We ran RPBE//rev-vdW-DF2 on the ALD surface step SiH$_4$* + F* → SiH$_3$* + HF* on Mo(110) with 7.1 nm⁻² of preadsorbed F (periodic surface cell of 1.12 square nanometres) (remark: the layer rearranges into a higher form than its reference, and a lower one may exist; an adsorbed state may be short-lived; only an estimate, as no saddle converged) and found that its reverse activation barrier from the separately adsorbed products is 0.61 eV.

We ran RPBE//rev-vdW-DF2 on the transfer of one hydrogen atom from CH$_3$CH$_2$OH* to the surface, leaving CH$_3$CH$_2$O*, on Ru(0001) initially covered with 1.9 Cp rings/nm² (periodic surface cell of 1.59 square nanometres) and found that its reverse activation barrier from the separately adsorbed products is 1.09 eV.

We ran optB88-vdW//rev-vdW-DF2 on the surface reaction CCHCHCCHC_ads → CCHCHC_ads + CHC_ads on Rh(111) with a N precoverage of 4.0 × 10¹⁴ atoms/cm² (periodic surface cell of 1.01 square nanometres) (remark: the same calculation in rev-vdW-DF2 missed its lab check on clean surfaces' barriers) and found that its reverse activation barrier from the separately adsorbed products is 1.11 eV and its energy of the transition state less that on the clean surface, both relative to the gas is 0.86 eV.